| Crystal | Symmetry | System | Method | Remark | Result |
|---|---|---|---|---|---|
| Sr4NiPtCu2P4 | No. 44 | +2% equibiaxial strain in (001), other strain components zero | MACE-MPA-0 (machine-learned potential) | - | strain energy Es 7.929 meV atom⁻¹; avg. in-plane stress (+ = tension) 2.875 GPa |
| NbWAl intermetallic | No. 63 | - | DFT (r2SCAN) | - | mass density 10.32 g/cm3; mean distance to the closest neighbouring atom 2.719 Å; lattice constant a 3.311 Å; b-axis lattice constant 13.36 Å; c-axis length 4.421 Å; average distance from the Nb site to its 8 nearest neighbors 2.788 Å |
| TaPt intermetallic | No. 51 | +2% strain along the [001] axis, no transverse cell relaxation | hybrid DFT (HSE06) | - | electronic density of states near the Fermi level (within about 0.2 eV) 0.642 states/eV per atom; mean Fermi velocity ⟨vF⟩ 4.620 10⁵ m/s; strain energy Es 8.798 meV atom⁻¹; uniaxial stress (tension positive) 8.419 GPa |
| ordered Mg0.5Cd0.5O | No. 122 | P = 12 GPa | DD-r2SCANH | - | computed E_gap 4.1 eV |
| Y2BiTe (yttrium bismuth telluride) | No. 166 | - | MS-PBEl | - | electronic density of states near the Fermi level (within about 0.2 eV) 0.407 states/eV per atom; mean Fermi velocity ⟨vF⟩ 6.624 10⁵ m/s |
| PtPbF6 (platinum lead fluoride) | No. 148 | - | hybrid DFT (HSE06) | - | formation energy -1.9 eV per atom |
| LaAgIn5 intermetallic | No. 123 | - | SevenNet-l3i5 (machine-learned potential) | - | Voigt–Reuss–Hill shear modulus 9.52 GPa; Hill Young's modulus EH 26.86 GPa; C11 62.09 GPa; C12 42.95 GPa; C13 45.32 GPa; C33 63.75 GPa |
| ordered Ni2Ge0.5Si0.5 | No. 123 | - | AM05 | doubtful | electronic density of states near the Fermi level (within about 0.2 eV) 0.399 states/eV per atom |
| Ag2TeBr4I2 | No. 87 | - | DFT (PBEsol) | - | computed E_gap 0.5 eV |
| Sc2ZrN3 (scandium zirconium nitride) | No. 71 | - | hybrid DFT (HSE06) | - | bulk modulus B0 237 GPa |
| HgAlSI | No. 156 | - | vdW-DF3-opt2 | - | mh* (harmonic average over directions) 0.544 m0 |
| AlPd2Ga | Cmcm | - | PET-OMat-S (machine-learned potential) | without LO-TO splitting | maximum zone-center phonon frequency (no LO-TO splitting) 258 cm^-1 |
| SrIn2P2 (strontium indium phosphide) | No. 166 | - | optB88-vdW | without LO-TO splitting | maximum zone-center phonon frequency (no LO-TO splitting) 268 cm^-1 |
| In2Al2N3As | C2 | - | PET-OMAD-S (machine-learned potential) | - | mean atomic volume 15 Å3/atom |
| SrAuCuSi2 (strontium gold copper silicide) | No. 119 | +1.6% strain along the [001] axis, no transverse cell relaxation | DFT (r2SCAN) | - | lowest zone-center optical phonon frequency (negative if imaginary) 70.64 cm^-1 |
| Mg6NPSb2 | No. 225 | keeping the Mg6NPBi2 lattice | DFT (r2SCAN) | - | computed minimum vertical band gap 1.114 eV |